4H-SiC in P63mc, P on C's site next to interstitial O, 4H polytype, charge 0, spin 1/2, on the quasi-cubic site of C, about C1 symmetry, nucleus: Si with 1 O at 1.62 Å and 3 C at 1.85 to 1.89 Å, with the most spin; PBEsol on HSE06 geometries (remark: this charge is never the stable one; probably depends on the cell's size; sensitive to the k-mesh; the isotropic part lacks core polarization); isotropic HFCC of ²⁹Si: -87.8 MHz; axial component b of the ²⁹Si hyperfine tensor (A∥ = a + 2b): -11.6 MHz